Calculated properties

We ran r2SCAN meta-GGA on tetragonal SiPtO$_4$ in I4$_1$md (remark: without LO-TO splitting) and found that its highest Γ-point phonon frequency is 913 cm⁻¹.